HISS run on MgZrO₃ (R3̄, #148) finished: calculated band gap = 7.17 eV